DFT-PBEsol predicts that Ni<sub>2</sub>CuIn [I-4m2] has a density of states within about 0.4 eV of the Fermi energy of 0.772 states/eV per atom.
DFT-PBEsol predicts that the Sn<sub>Si</sub> defect (6-fold site) in Ni<sub>3</sub>Si<sub>4</sub> [R-3m] (1 out of 16) has a density of states within about 0.4 eV of the Fermi energy of 0.313 states/eV per atom.
DFT-PBEsol predicts that the Ba<sub>2</sub>Zn(101) surface [I4/mcm] (8.2 Å thin film) has a surface formation energy of 0.4 J/m².
DFT-PBEsol predicts that the (100) surface of SrGaAlSe4 [P4/nbm] (15.3 Å film) has a surface formation energy of 0.3 J/m².
DFT-r2SCAN predicts that the Al<sub>Co</sub> defect in CoNi<sub>3</sub>Ge<sub>2</sub>Si<sub>2</sub> [Amm2] (1 out of 4) has a substitution energy E<sub>sub</sub> of 1.5 eV.
DFT-PBEsol gives the (110) surface of DyVO4 [I41/amd] (5.0 Å film) a maximum site-projected spin moment of 4.810 μ_B.
PBEsol+DMFT predicts that MgNbCo2 [Fm-3m] has a long-time d-shell moment in the paramagnet (maximum over sites) of 0.434 μ_B, a largest instantaneous d-shell magnetic moment of 1.759 μ_B and a QP mass enhancement of 1.782.
DFT-HSE06 predicts that ZnGa<sub>2</sub>S<sub>2</sub>Se<sub>2</sub> [P1] has an effective mass of electrons of 0.20 m0.
DFT-HSE06 predicts that the neutral V<sub>Ir</sub> defect (site 2 of 2) in Ir<sub>3</sub>B<sub>2</sub> [Fdd2] (30-atom supercell, B-rich conditions) (remark: doubtful: it includes the strain energy of another functional's geometry) has a formation energy E<sub>f</sub> of 2.1 eV.
HISS+SOC predicts that the (100) surface of In2GaAsSb2 [I-4m2] (4.4 Å film) has a computed bandgap energy of 1.6 eV.
DFT-r2SCAN gives the (10-10) surface of MgPdF6 [R-3] (4.3 Å film) an average distance from each atom to its closest neighbor of 1.897 Å, a separation of the film's two opposite outermost atomic planes of 5.366 Å and a closest atom–atom distance of 1.836 Å.
DFT-r2SCAN gives FeCo5Zn2 [I4/mmm] a total magnetic moment per atom of 1.3 μB/atom.
revTPSS predicts that the (110) surface of Ba2Ta2O7 [C2/m] (18.6 Å film) (remark: doubtful: it includes the strain energy of another functional's geometry) has a surface formation energy of 0.4 J/m².
rev-vdW-DF2 gives Pd<sub>7</sub>SnP<sub>2</sub>Te<sub>2</sub> [I4/mmm] a density of states within about 0.4 eV of the Fermi energy of 0.395 states/eV per atom.
SG4 predicts that the (10-10) surface of Nb2V3Al [P63/mmc] (8.4 Å film) has a computed bandgap energy of 0.0 eV.
TASK predicts that the TaTcIrAl(110) surface [F-43m] (13.1 Å thin film) has an electron work function of 4.4 eV.
Measurements on FeCo2Ga (Fm-3m) find a saturation moment per atom of 1.29 μB. r2SCAN+rVV10 gives Heusler FeCo<sub>2</sub>Ga a total magnetic moment per atom of 1.3 μB/atom.
LDA+U gives TbCu4In [F-43m] (remark: doubtful: the run may have ended in a false, metastable or unconverged electronic or spin state) a density of states within about 0.4 eV of the Fermi energy of 0.781 states/eV per atom, an electron spin polarization in an energy window around E<sub>F</sub> of -84.10 % and a maximum site-projected spin moment of 5.922 μ_B.
PBEsol+DMFT gives Pd substituting for In in CdIn2O4 [I41/amd] (1 in 8) a long-time d-shell moment in the paramagnet (maximum over sites) of 0.756 μ_B and a largest instantaneous d-shell magnetic moment of 1.188 μ_B.
DD-r2SCANH gives PbAt2 [Cmc21] a computed bandgap energy of 2.4 eV.
DFT-PBEsol predicts that Sn<sub>2</sub>Pb<sub>3</sub>Se<sub>5</sub>S [C2/m] has a computed bandgap energy of 0.0 eV.
DFT-PBEsol gives the BaIr<sub>8</sub>P<sub>4</sub>(110) surface [I4/m] (7.3 Å thin film) an electron work function of 5.3 eV.
DFT-HSE06 predicts that the Zr<sub>2</sub>AuGe<sub>2</sub>(100) surface [P4/mbm] (6.8 Å thin film) has a density of states within about 0.2 eV of the Fermi energy of 0.618 states/eV per atom.
DFT-HSE06 predicts that the neutral V<sub>H</sub> defect in Ba<sub>2</sub>OsH<sub>6</sub> [Fm-3m] (supercell size: 36 atoms) has a computed widest band gap in the vicinity of the Fermi level of 1.650 eV, a computed E<sub>LUMO</sub> − E<sub>HOMO</sub> of 1.650 eV, a total magnetization of the cell of 1 μ_B and a maximum site-projected spin moment of 0.271 μ_B.
DFT (LDA) gives CdZn<sub>5</sub>O<sub>6</sub> [Cm] (remark: doubtful: it includes the strain energy of another functional's geometry) a ΔE<sub>f</sub> of -1.5 eV atom⁻¹.
DFT-r2SCAN predicts that CrCoAl<sub>5</sub> [P4/mmm] has a density of states within about 0.4 eV of the Fermi energy of 0.367 states/eV per atom, an electron spin polarization in an energy window around E<sub>F</sub> of 3.37 % and a maximum site-projected spin moment of 3.291 μ_B.
DFT-HSE06 gives the (101) surface of W2Cr [I4/mmm] (11.6 Å film) a density of states within about 0.2 eV of the Fermi energy of 0.471 states/eV per atom.
DFT (LDA) gives YB [Cmcm] a density of states within about 0.2 eV of the Fermi energy of 0.691 states/eV per atom and a Fermi-surface average of v<sub>F</sub> of 4.116 10⁵ m/s.
r2SCAN+rVV10 gives Hf7ZrC3N5 [P3m1] (remark: doubtful: it includes the strain energy of another functional's geometry) a ΔE<sub>f</sub> of -1.6 eV atom⁻¹.
MGGAC predicts that the neutral V<sub>Ta</sub> defect (next to 8 Mo and 6 Ta) in Ta<sub>3</sub>Mo<sub>5</sub> [I4mm] (supercell size: 32 atoms) has a density of states within about 0.4 eV of the Fermi energy of 0.611 states/eV per atom.
DFT-HSE06 gives the InAl<sub>3</sub>As<sub>3</sub>Sb(11-20) surface [R3m] (10.4 Å thin film) a CBM depth below vacuum of 4.2 eV.
DFT-r2SCAN predicts that the neutral Br<sub>i</sub> defect in Rb<sub>2</sub>NaScBr<sub>6</sub> [I4/m] (supercell size: 30 atoms) has a largest host-atom relaxation distance of 1.409 Å.